With r²SCAN, we obtain for Ti4AgS8 (space group F-43m) an interband ε2 (0.5 eV) of 7.0, an interband ε2 (0.75 eV) of 4.8, an interband ε2 (1 eV) of 5.0, an interband ε2 (1.25 eV) of 10, an interband ε2 (1.5 eV) of 9.8 and an interband ε2 (2 eV) of 10. With r²SCAN, we obtain for Au2Sr6P (space group Pnnm) a mean Bader charge (Sr) of 1.13 e, a mean Bader charge (Au) of -2.30 e and a mean Bader charge (P) of -2.19 e. With r²SCAN, we obtain for Sr4N2S (space group Cmcm) an electron mass (along c) of 0.33 m_e, an electron mass (along b) of 0.37 m_e and an electron mass (along a) of 0.37 m_e. With r²SCAN, we obtain for CuNi5 (space group P-6m2) a shear modulus of 82.7 GPa, a Young's modulus of 218 GPa, a Poisson ratio of 0.32, a density of 9.23 g/cm³, a hydrostatic bulk modulus of 202 GPa and a universal anisotropy index of 0.44. With r²SCAN, we obtain for Y2MgZn7 (space group P-4m2) a plasma frequency of 5.92 eV, a rms Fermi velocity of 6.99 ×10⁵ m/s, a resistivity times mean free path of 10.3 ×10⁻¹⁶ Ω m², a lowest plasma frequency of 5.07 eV, a highest plasma frequency of 6.31 eV and a resistivity times mean free path along best axis of 9.02 ×10⁻¹⁶ Ω m². Calculations on Fe3RhAs4 (space group Pm) with r²SCAN yield a shear modulus of 71.0 GPa, a Young's modulus of 170 GPa, a Poisson ratio of 0.20, a density of 8.06 g/cm³, a hydrostatic bulk modulus of 91.3 GPa and a universal anisotropy index of 0.39. With r²SCAN, we obtain for Al3Mg6Ba2 (space group P-62m) a permittivity at 633 nm (ε1) of -2.3 and a permittivity at 633 nm (ε2) of 15. With r2SCAN+rVV10, we obtain for Nd(NH2SO3)3·2H2O (space group P-1) an elastic constant (C44) of 16.9 GPa, an elastic constant (C55) of 21.5 GPa, an elastic constant (C66) of 11.5 GPa, an elastic constant (C14) of -5.8 GPa, an elastic constant (C15) of 4.3 GPa and an elastic constant (C16) of -2.6 GPa. With r2SCAN shifted to the HSE06 gap, we obtain for UAl2O6 (space group C2/m) a refractive index at long wavelengths of 2.19, an electronic permittivity of 4.78, a refractive index at 589 nm of 2.29, a birefringence at long wavelengths of 0.217, a birefringence at 589 nm of 0.269 and a Abbe number of 14. Calculations on WNb2 (space group Fmmm) with r²SCAN yield a unscreened plasma energy of free electrons of 7.82 eV, a least unscreened plasma energy over polarisations of 7.42 eV, a lowest plasmon of 10.62 eV, a plasmonic quality −ε1/ε2 at 633 nm of 0.14, a sunlight absorbed by an opaque piece of 32 % and a daylight through a 10 nm film of 19 %. Calculations on Zn6RhLa2 (space group P-3m1) with r²SCAN yield an interband ε2 (0.5 eV) of 69, an interband ε2 (0.75 eV) of 54, an interband ε2 (1 eV) of 40, an interband ε2 (1.25 eV) of 35, an interband ε2 (1.5 eV) of 31 and an interband ε2 (2 eV) of 20. Calculations on ZnSrC (space group C2/m) with r²SCAN yield a calculated band gap of 0.00 eV. With r²SCAN, we obtain for GaMo (space group P4/nmm) a nearest neighbours (Mo–Mo) of 2.67 Å and a nearest neighbours (Ga–Ga) of 2.69 Å. With r²SCAN, we obtain for Zn6La2Sr (space group P6/mmm) a field gradient Vzz (Sr) of 0.33 ×10²¹ V/m², a field gradient's asymmetry (Sr) of 0.00, a quadrupole coupling size (Sr) of 2.47 MHz, a highest NQR line (Sr) of 0.412 MHz, a field gradient Vzz (La) of -0.90 ×10²¹ V/m² and a field gradient's asymmetry (La) of 0.00. Calculations on RuNb6Ta (space group I4/mmm) with r²SCAN yield a volume of 17.3 Å³/atom. With r²SCAN, we obtain for ZnRhZr2 (space group Amm2) an interband ε2 (3 eV) of 16 and an interband ε2 (5 eV) of 7.8.